Computed values

NiNSe (P21/c); r2SCAN+rVV10; Drude plasma energy ħΩ_p: 2.12 eV; root mean square (RMS) electron velocity on the Fermi surface: 2.74 ×10⁵ m/s; ρλ: 41.0 ×10⁻¹⁶ Ω m²; smallest principal plasma frequency: 0.20 eV; largest intraband plasma frequency: 2.60 eV; electrical resistivity times electron mean free path (ρ·λ) for transport along the best axis: 27.5 ×10⁻¹⁶ Ω m²
francium gold sulfide (FrAu<sub>3</sub>S<sub>2</sub>) (P-3m1, No. 164); r2SCAN+rVV10; occupation n_5d per Au atom: 9.6; VBM-referenced center of mass of the occupied Au 5d partial DOS: -3.20 eV; occupation n_3p per S atom: 4.7; VBM-referenced center of mass of the occupied S 3p partial DOS: -3.34 eV
INiO<sub>6</sub>Sr (C2, No. 5); r2SCAN meta-GGA; heat of formation: -1.32 eV/atom
Sr<sub>2</sub>Rh<sub>3</sub>ZnSn<sub>4</sub> intermetallic (P-4m2, No. 115); r2SCAN meta-GGA; occupation n_5p per Sn atom: 3.0; Sn 5p-band center vs. E<sub>F</sub> (occupied states): -2.86 eV
cubic Laves phase GdMg<sub>2</sub>; r2SCAN meta-GGA; N_5d(E<sub>F</sub>) of Gd in states/(eV·Gd atom): 1.39; N_4f(E<sub>F</sub>) of Gd in states/(eV·Gd atom): 0.031
AuGeTe<sub>2</sub> (Pmm2, No. 25); r2SCAN+rVV10; Te 5s-band center vs. E<sub>F</sub> (occupied states): -11.75 eV; occupation n_5p per Te atom: 4.2; Te 5p-band center vs. E<sub>F</sub> (occupied states): -3.54 eV
C10H22O4SeSn2 (P-1); r2SCAN+rVV10; electron effective mass m* along a direction tilted 22° from the reciprocal axis a*: 19 m_0
palladium copper silicide (Pd<sub>8</sub>CuSi<sub>2</sub>) (Immm, No. 71); r2SCAN meta-GGA; worst-axis ρ<sub>0λ</sub>: 17.0 ×10⁻¹⁶ Ω m²
B<sub>2</sub>GeRh<sub>5</sub>Zn<sub>2</sub> (P4/mbm, No. 127); r2SCAN meta-GGA; CIELAB lightness L*: 76; a*: 1; b* value: 2; metric chroma C*<sub>ab</sub>: 3
C<sub>9</sub>H<sub>10</sub>N<sub>4</sub>S<sub>2</sub> (P-1, No. 2); r2SCAN+rVV10; Pugh's ratio B/G: 2.30; v<sub>l</sub>: 3.42 km s⁻¹; transverse wave speed c<sub>T</sub>: 1.79 km s⁻¹; mean sound velocity v<sub>m</sub>: 2.00 km s⁻¹; Debye temperature T<sub>D</sub>: 274 K; theoretical minimum κ<sub>L</sub>: 0.82 W/m-K
TaMnB (Pmma); r2SCAN meta-GGA; DOS at the Fermi level: 0.30 per eV per atom
thallium aluminum iodide (TlAlI<sub>4</sub>) (P2<sub>1</sub>/c, No. 14); r2SCAN+rVV10; distance to the convex hull: 0.0 meV atom⁻¹; E<sub>coh</sub>: 2.77 eV/atom; crystal density: 4.95 g/cm3; E<sub>form</sub> (SOC): -0.741 eV/atom
GdYBr6 (C2); r2SCAN+rVV10 shifted to the HSE06 gap; long-wavelength limit of the optical refractive index n<sub>∞</sub>: 1.83; ε<sub>inf</sub>: 3.36; real part of the complex refractive index at 589 nm: 1.87; Δn (long-wavelength limit): 0.028; birefringence value (Δn) at λ = 589 nm: 0.032; Abbe no.: 31
Ti<sub>5</sub>PdZn<sub>2</sub> intermetallic (I4/mmm, No. 139); r2SCAN meta-GGA; volume per atom: 15.9 A^3/atom
C<sub>16</sub>H<sub>38</sub>Cl<sub>2</sub>CuN<sub>6</sub>O<sub>8</sub> (P-1, No. 2); r2SCAN+rVV10; valence-band separation E<sub>v1</sub> − E<sub>v2</sub> within the VBM spin channel: 0.90 eV; energy offset to the valence-band maximum of the other spin channel: 0.88 eV
ClCs<sub>2</sub>I<sub>5</sub>Pu (Cm, No. 8); r2SCAN+U; distance to the convex hull: 27 meV atom⁻¹; crystal density: 4.68 g/cm3